Calculations on V_O in a-In-Ga-Zn-O (In:Ga:Zn = 1:1:2) (E_F at the CBM, referenced to ½O2) with HSE06 (remark: a learned potential made the glass; not checked against measurements) yield an inter-sample standard deviation of the lowest formation energy plus the long-range migration barrier, charge state +2 of 0.20 eV. With HSE06 (relaxed in HSE06), we obtain for hydrogen interstitial in low-density a-InGaZnO4 with a density of 5.24 g cm⁻³ (E_F at the CBM, referenced to ½H2) (remark: a learned potential made the glass; the activation energy is too high, to judge by measurements) an inter-sample standard deviation of the lowest formation energy plus the long-range migration barrier, charge state +1 of 0.14 eV. With HSE06 (relaxed in HSE06), we obtain for hydrogen interstitial (H_i) in a-In-Ga-Zn-O with In:Ga:Zn = 1:3:2 (E_F at the CBM, referenced to ½H2) (remark: a learned potential made the glass; the activation energy is too high, to judge by measurements) an inter-sample standard deviation of the lowest formation energy plus the long-range migration barrier, charge state +1 of 0.08 eV. Calculations on an O vacancy in amorphous In-Ga-Zn oxide (In:Ga:Zn = 2:3:1) (Fermi level at the conduction band minimum, against ½O2) with HSE06 (relaxed in HSE06) (remark: a learned potential made the glass; not checked against measurements) yield an inter-sample standard deviation of the lowest formation energy plus the long-range migration barrier, charge state +2 of 0.14 eV. With HISS, we obtain for an O vacancy in amorphous In-Zn oxide (In:Zn = 1:5) (Fermi level at the conduction band minimum, against ½O2) (remark: a learned potential made the glass; not checked against measurements) an inter-sample standard deviation of the lowest formation energy plus the long-range migration barrier, charge state +2 of 0.29 eV. Calculations on V_O defect in amorphous In-Ga oxide, In/Ga = 1/2 (E_F at the CBM, referenced to ½O2) with HSE06 (relaxed in HSE06) (remark: a learned potential made the glass; not checked against measurements) yield an inter-sample standard deviation of the lowest formation energy plus the long-range migration barrier, charge state +2 of 0.28 eV. Calculations on interstitial hydrogen in amorphous indium gallium oxide (In:Ga = 3:1) (E_F at the CBM, referenced to ½H2) with r2SCAN (remark: a learned potential made the glass; the activation energy is too high, to judge by measurements) yield an inter-sample standard deviation of the lowest formation energy plus the long-range migration barrier, charge state +1 of 0.10 eV. Calculations on V_O defect in amorphous Ga-Zn oxide, Ga/Zn = 2/1 (E_F at the CBM, referenced to ½O2) with DD-PBE0 (remark: a learned potential made the glass; not checked against measurements) yield an inter-sample standard deviation of the lowest formation energy plus the long-range migration barrier, charge state +2 of 0.18 eV. Calculations on V_O defect in amorphous Ga-Zn oxide, Ga/Zn = 1/2 (E_F at the CBM, referenced to ½O2) with HSE06 (relaxed in HSE06) (remark: a learned potential made the glass; not checked against measurements) yield an inter-sample standard deviation of the lowest formation energy plus the long-range migration barrier, charge state +2 of 0.15 eV. Calculations on interstitial hydrogen in amorphous indium zinc oxide (In:Zn = 2:1) (E_F at the CBM, referenced to ½H2) with DD-PBE0 (remark: a learned potential made the glass; the activation energy is too high, to judge by measurements) yield an inter-sample standard deviation of the lowest formation energy plus the long-range migration barrier, charge state +1 of 0.08 eV. Calculations on interstitial H in amorphous In-Ga-Zn oxide (In:Ga:Zn = 2:1:2) (Fermi level at the conduction band minimum, against ½H2) with r2SCAN (remark: a learned potential made the glass; the activation energy is too high, to judge by measurements) yield an inter-sample standard deviation of the lowest formation energy plus the long-range migration barrier, charge state +1 of 0.12 eV. Calculations on interstitial H in amorphous In-Ga-Zn oxide (In:Ga:Zn = 1:3:6) (Fermi level at the conduction band minimum, against ½H2) with HSE06 (relaxed in HSE06) (remark: a learned potential made the glass; the activation energy is too high, to judge by measurements) yield an inter-sample standard deviation of the lowest formation energy plus the long-range migration barrier, charge state +1 of 0.07 eV.